DFT results

crystal & system & functional & remark & lower bound on log10 of the ratio of uptake rates, W(110) to Si$_{3}$N$_{4}$, at 150 °C & lower bound on log10 of the ratio of uptake rates, W(110) to Si$_{3}$N$_{4}$, at 250 °C & lower bound on log10 of the ratio of uptake rates, W(110) to Si$_{3}$N$_{4}$, at 350 °C & upper limit of the common logarithm of the uptake rate on W(110) divided by that on Si$_{3}$N$_{4}$, 150 °C & upper limit of the common logarithm of the uptake rate on W(110) divided by that on Si$_{3}$N$_{4}$, 250 °C & upper limit of the common logarithm of the uptake rate on W(110) divided by that on Si$_{3}$N$_{4}$, 350 °C \\
\hline
clean W(110) vs. a-Si$_{3}$N$_{4}$, σ(NH$_{2}$) = 4.3 nm⁻², σ(NH) = 4.3 nm⁻² & initial uptake of HfCl4 after the inhibitor C6H6 (100 Pa; a full layer wherever it stays), precursor pressure at the surface 10 Pa & transition-state theory on r2SCAN+rVV10 (no better than guessing on published processes) & this method missed its lab check on sticking probabilities; first steps on ideal surfaces, not a film's selectivity; one patch of a glass that a learned potential made; the limits are for a further step that takes 1 s or no time; the slab has a lower form; this approach missed its lab check on selectivity; uptake on Si3N4 may be too high; uptake on W(110) is rough & -12.2 & -13.3 & -14.0 & -0.3 & -0.9 & -1.5 \\